compound  symmetry  system  theory  result
Mg2Al4Si5O18  Cccm  neutral Al vacancy (site 2 of 2), 58-atom cell  r2SCAN meta-GGA  mean radial displacement of the defect's first coordination shell (positive outward) 0.023 Å; largest displacement magnitude among host-lattice atoms 0.214 Å
RuNiLa2O6  #14  (010) facet, 5.6 Å slab  DFT (PBEsol)  max. atomic spin moment ms 0.844 μ_B
In5RuY  #123  -  r2SCAN meta-GGA  lattice parameter a 4.616 Å; cell parameter along the c axis 7.528 Å
LiPdH  P4/mmm  -  r²SCAN+SOC  calculated band-gap energy 0.00 eV
Pd2Au3In2  C2/m  (100) surface, 8.6 Å film  DFT (PBEsol)  E_surf 1.36 J m-2
MnKCl3  #2  iron at the manganese position (FeMn), sublattice concentration 1/6  DD-RSH-CAM  calculated HOMO-LUMO energy gap ΔEHL 7.854 eV; cell spin magnetic moment 1 μ_B; max. atomic spin moment ms 4.597 μ_B
Pt7Ag4  C2/m  (100) surface, 8.9 Å film  DFT-LDA  density of states within about 0.2 eV of the Fermi energy 0.938 states/eV per atom
Al4Ni2NbTa  #8  zirconium at the tantalum position (ZrTa), sublattice concentration 1/4  r2SCAN meta-GGA  density of states within about 0.4 eV of the Fermi energy 0.609 states/eV per atom